Simulation summary

PBEsol ΔSCF on r2SCAN+rVV10 geometries run on α-cristobalite SiO₂ (101) with a trimethylsiloxy grafting density of 2.4 nm⁻² and a surface OH density of 2.4 nm⁻², C atom (in C2H4O2; bonded to 2 O and C, and to C of the surface) of reacted acetic acid (turned into C3H7O2 (with CH3 from the slab, on Si)), at a coverage of 0.61/nm² (remark: its lab check passed, but had no case like this; one of several forms of this termination; other products may be lower) finished: C 1s binding energy (referenced to the vacuum level of the adsorbate-free surface, calibrated to one measured line) = 293.04 eV
DFT-r2SCAN run on β-Ga2O3 in C2/m, Ge on Ga's site next to interstitial H, charge 0, at a 4-fold site of Ga, C1 symmetry, atom: the defect's H, with 1 Ge and 1 Ga as neighbours finished: largest wavenumber from the one-atom partial Hessian (rest of the lattice frozen) = 1989 cm-1, ν̃_E (intermediate-stiffness axis, all other atoms fixed) = 1354 cm-1, Einstein wavenumber along the softest principal axis (all other atoms fixed) = 1086 cm-1
r2SCAN+rVV10 run on Si(001)-(2×1) with all other surface sites capped by H, reaction SiH2Cl* + H* → SiH2* + HCl(g) (elimination from an adsorbed fragment; the group's Cl leaves with the other site's H) at the two atoms of one dimer (Ge-SiH2Cl and Ge-H), 2.36 nm² surface cell (remark: not checked against measurements; the path's product lies well above the lowest) finished: energy change of reaction, final state = separated products = 2.87 eV, energy change of reaction up to the adsorbed products = 2.60 eV, E_des of the gaseous product = 0.27 eV
DFT-r2SCAN run on amorphous In-Ga-Zn-O (In:Ga:Zn = 3:1:2), Zn atom (bonded to 4 O; 2.29 Å from the defect) at an O vacancy holding one H (charge +1; as H on metal; the missing O was bonded to 1 In and 3 Zn; nearest metals Zn at 2.0 Å, In at 2.1 Å, Zn at 2.4 Å, Zn at 2.5 Å and Zn at 3.4 Å) (remark: such values missed their lab check; a learned potential made the glass) finished: ⁶⁷Zn quadrupolar coupling constant C_Q = 35.8 MHz, electric field gradient asymmetry parameter = 0.67
RPBE run on atomic H adsorbed on Pt(111), with a quarter layer of O in fcc hollows (2×2), surface coverage 0.94 /nm² (remark: not checked against measurements) finished: adsorption energy, negative when adsorption is favourable = -2.51 eV, adsorption energy per half H₂ molecule consumed, free H₂ as reference = -0.22 eV
rev-vdW-DF2 run on NH₃-covered Rh(211), surface cell area 1.07 nm² finished: WF at 0.9 per nm² = 4.29 eV, mean net charge per adsorbate from Bader analysis, coverage 0.9 per nm² = 0.18 e, WF at 3.7 per nm² = 2.96 eV, mean net charge per adsorbate from Bader analysis, coverage 3.7 per nm² = 0.11 e, WF at 5.6 per nm² = 2.14 eV, mean net charge per adsorbate from Bader analysis, coverage 5.6 per nm² = 0.05 e
RPBE on r2SCAN geometries run on W on Ti's site in amorphous TiSi, mean over sites (remark: not checked against measurements; a learned potential made the glass) finished: energy of substitution with W and Ti chemical potentials taken from the bulk elements = 1.16 eV
LAK run on niobium monosulfide (NbS) in P6̄m2, at the r2SCAN equilibrium geometry finished: Sharvin conductance per unit area through the (0001) plane = 1.07 ×10¹⁵ S/m², Sharvin conductance per unit area through the (101̄0) plane = 0.822 ×10¹⁵ S/m², Sharvin conductance per unit area through the (112̄0) plane = 0.826 ×10¹⁵ S/m², Sharvin conductance per unit area through the (101̄1) plane = 0.945 ×10¹⁵ S/m²
r2SCAN+rVV10 run on clean Co(0001), bis(ethylcyclopentadienyl)ruthenium adsorbed on a full inhibitor layer of acetic acid (bound by AcOH → C2H3O2* + ½ H2; 6.8 per nm²), 1.47 nm² supercell (remark: not checked against measurements) finished: molecular E_ads, negative for exothermic adsorption = -0.50 eV
r2SCAN-D4//ωB97X-D3(BJ) run on reaction AlCl₃(PH₃)(g) + e⁻ → AlCl₃⁻(g) + PH₃(g) (remark: not checked against measurements) finished: reaction threshold energy from thermochemistry at 0 K = -0.66 eV
transition-state theory on rev-vdW-DF2//r2SCAN+rVV10 run on clean W(110), reaction [C4H10O3P]H* + HfCp(NMe2)3 → [C4H10O3P]Hf(C5H5)(NMe2)2* + HNMe2 (HfCp(NMe2)3 = (cyclopentadienyl)tris(dimethylamido)hafnium) at a full inhibitor layer of butylphosphonic acid (bound by BuPO3H2 → PC4H10O3* + ½ H2; 5.4 per nm²), 1.48 nm² supercell, gas pressure 10 Pa (remark: not checked against measurements; from a constrained structure, not a true saddle; the final products' energy is unknown; with estimated vibrations) finished: log10(r_net / s⁻¹) per site at 150 °C, competing reactions neglected = -75.4, log10(r_net / s⁻¹) per site at 250 °C, competing reactions neglected = -62.3, log10(r_net / s⁻¹) per site at 350 °C, competing reactions neglected = -53.4
PBE0-D3(BJ)/SMD//B3LYP-D4 with no outer waters run on reaction [HfF₃(OH)₂(H₂O)]⁻ (octahedral, singlet) → [HfF₃(OH)₂]⁻ (trigonal bipyramidal, singlet) in water, water in the balanced reaction taken as liquid (remark: not checked against measurements) finished: standard ΔG at 25 °C = 10.0 kJ/mol
PBEsol ΔSCF on r2SCAN+rVV10 geometries run on clean Ru(0001), Mo atom (in F5Mo; bonded to 5 F, and to Ru of the surface) of the adsorbed product of the step MoF6 → MoF5* + F*, at a coverage of 0.99/nm² (remark: its lab check passed, but had no case like this; its calibration, in a metal, may not carry over; the product may have lower forms; less sure for a transition metal in a compound) finished: molybdenum 3d5/2 electron binding energy below the Fermi level after calibration against a single experimental peak = 229.87 eV
r2SCAN ΔSCF on r2SCAN+rVV10 geometries run on amorphous Al₂O₃ with 7.2 OH groups/nm², Ge atom (bonded to 4 Cl, and to O of the surface) of intact adsorbed GeCl4, at a coverage of 0.90/nm² (remark: its lab check passed, but had no case like this; one small patch, and a learned potential made the glass; the surface is metastable, as it has a lower form; a 3p hole stands in for the 3d one; a bond of the surface opens) finished: Ge 3d5/2 binding energy (referenced to the vacuum level of the adsorbate-free surface, calibrated to one measured line) = 37.52 eV
ωB97M-V//ωB97X-D3(BJ) run on ligand-exchange intermediate for MoF₆(g) + AlI₃(g) → MoF₅I(g) + AlFI₂(g), singlet state, after bond formation but before bond cleavage (remark: not checked against measurements) finished: enthalpy relative to the separated reactants at 298 K = -36.3 kJ/mol
DFT-r2SCAN run on titanium trialuminide (Al₃Ti) in I4/mmm, free-standing [110] NW (diameter 0.61 nm), D022 structure, 10 atoms per repeat, as Al7Ti3 (remark: magnetic here, unlike the bulk, perhaps spuriously) finished: Fermi-level DOS per atom = 0.381 states/(eV atom)
ωB97M-V/SMD//B3LYP-D4 run on the aqueous cleavage of the Si-N bond of SiF3-NHSiH3 (a cluster model of silicon nitride) by HF2⁻ with NH4⁺, 3 further explicit waters, etchant at 1 mol/L, its parts already together, associative path (remark: this method missed its lab check) finished: ΔE_el(separated reactants → reactant complex) = -27.0 kJ/mol, relative electronic energy of the first intermediate (adduct, separated reactants = 0) = -81.3 kJ/mol, E_el(TS2, 2 H transfers) − E_el(separated reactants) = -55.8 kJ/mol, relative electronic energy of the second intermediate (adduct, separated reactants set to zero) = -73.1 kJ/mol, ΔE_el(TS3, Si–F formation) vs. separated reactants = -64.4 kJ/mol, electronic energy of the third intermediate (an adduct) with respect to the isolated reactants = -161.5 kJ/mol
PBE0-D3(BJ)//ωB97X-D3(BJ) run on electron-impact dissociative attachment of GeCl₂(NH₂) gas forming GeCl(NH₂) and Cl⁻ (remark: not checked against measurements) finished: reaction threshold energy from thermochemistry at 0 K = -1.47 eV
harmonic transition-state theory on RPBE//rev-vdW-DF2 run on reaction TiI4* + Si* → TiI3* + SiI* on Si-terminated C54-TiSi2(111) (remark: the surface itself rearranges) finished: base-10 logarithm of the per-site forward rate constant in s⁻¹ at 200 °C and unit coverages = 8.6, base-10 logarithm of the per-site forward rate constant in s⁻¹ at 300 °C and unit coverages = 9.2, base-10 logarithm of the per-site forward rate constant in s⁻¹ at 400 °C and unit coverages = 9.7
ωB97M-V/C-PCM//B3LYP-D4 run on the aqueous cleavage of the Si-Si bond of SiHF2-SiH3 (a cluster model of silicon) by OH⁻, 3 further explicit waters, etchant at 1 mol/L, associative path (remark: this method missed its lab check; the change with temperature is unreliable) finished: base-10 logarithm of the per-bond Eyring rate in s⁻¹ at 80 °C and an etchant concentration of 1 mol L⁻¹ = 6.1
r2SCAN+rVV10 run on antipolar orthorhombic (Pbca) Hf₀.₅Zr₀.₅O₂ with Sn on 6.25% of cation sites and uncompensated O vacancies on 3.12% of O sites, σ = 0, single SQS configuration, Hf₁₅Zr₁₅Sn₂O₆₂ (remark: not checked against measurements) finished: pseudocubic short-axis length = 4.992 Å, intermediate pseudocubic lattice parameter = 5.089 Å, maximum pseudocubic lattice parameter = 5.247 Å
ωB97M-V//ωB97X-D3(BJ) run on gaseous Hf(OEt)3, name: triethoxohafnium finished: hafnium 6s content of the orbital containing the added electron in the relaxed negative ion = 46 %, hafnium 5d content of the orbital containing the added electron in the relaxed negative ion = 42 %, contribution from outside the free atoms' occupied shells to the extra electron's orbital in the optimised anion = 7 %, RMS radius of the excess-electron orbital in the relaxed anion = 2.5 Å
ωB97M-V//ωB97X-D3(BJ) run on gas-phase bond cleavage in MoO₂Cl(NH₂)⁻ yielding MoOCl(NH₂) + O⁻ (remark: not checked against measurements; unsure, as CCSD(T) disagrees; a structure keeps a stray imaginary mode; a ground state's spin is unsure) finished: reaction energy for dissociation at 0 K = 6.69 eV
DFT-r2SCAN run on interfacial C in the Ru(0001)/Ti-TiN(111) coincidence interface (Ti-terminated TiN), area per solute 1.01 nm², supercell with 16:13 surface cells, rotation angle 13.9°, in-plane strains in TiN of 0.3% and 0.3% (remark: not checked against measurements; an idealized interface, with no sites tried inside the TiN) finished: segregation energy at the most stable site, relative to an interstitial site in bulk Ru (negative = favorable segregation) = -2.03 eV